First-principles data

Compound & Space group & System & Method & Remark & Result \\
\hline
Ru(0001) with a quarter monolayer of atomic oxygen adsorbed at hcp hollows in a (2×2) arrangement & - & N atom (bonded to 2 C and Sn, and to Ru of the surface; one of 2 alike) of intact adsorbed Sn(NMe2)4, surface coverage 0.99 nm⁻² & RPBE ΔSCF on r2SCAN+rVV10 geometries & its lab check passed, but had no case like this; at best metastable, as a reacted form is lower; a bond of the surface opens & BE(N 1s) relative to the Fermi edge with single-line experimental calibration 397.41 eV \\
rutile TiO2 & P42/mnm & Cu on Ti's site, charge -2, spin 1/2, about C2h symmetry, nucleus: O with 2 Ti at 1.85 to 1.94 Å and 1 Cu at 1.97 Å, 1.97 Å from the atom with the most spin, mean of 2 alike & PBEsol on HSE06 geometries & - & isotropic ¹⁷O hyperfine constant A$_{iso}$ -34.5 MHz; ¹⁷O anisotropic HFCC A$_{aniso}$ (A∥ = A$_{iso}$ + 2A_aniso) -15.9 MHz; ¹⁷O quadrupolar coupling constant C$_Q$ 2.25 MHz; atomic spin population (Voronoi partitioning) 0.101 electrons \\
non-crystalline In–Ga–Zn oxide with [In]:[Ga]:[Zn] = 10:1:1 & - & O atom (of a hydroxyl; neighbours In at 2.08 Å (which has 5 O), In at 2.13 Å (6 O); H at 0.970 Å; 0.97 Å from the defect) at interstitial H (charge +1; as a hydroxyl; nearest metals In at 2.5 Å, In at 2.7 Å, Ga at 2.7 Å, In at 2.8 Å and In at 2.9 Å), broadened by 1 eV, energy scale aligned to the experimental peak of ZnO & LAK with a full core hole on r2SCAN geometries & not checked against measurements; a learned potential made the glass; includes a lasting rearrangement of the glass & peak absorption cross section at the oxygen K edge (1st peak out of 4) 1.12 Mb; peak absorption cross section at the oxygen K edge (2nd peak out of 4) 0.91 Mb; O K-edge XAS peak height (absolute cross section, 3rd of 4 peaks) 0.92 Mb; O K-edge NEXAFS peak height (absolute cross section, 4th of 4 peaks) 0.54 Mb \\
F⁻-induced Ge–O bond scission in the GeO$_2$ model cluster GeCl(OH)$_2$-OGeH$_3$ in water & - & plus 3 explicit H2O, etchant conc. 1 M, proceeding associatively & PBE0-D3(BJ)/SMD//B3LYP-D4 & this method missed its lab check; the change with temperature is unreliable & log10 of the Eyring rate constant per bond (s⁻¹) at 80 °C and 1 M etchant 2.4 \\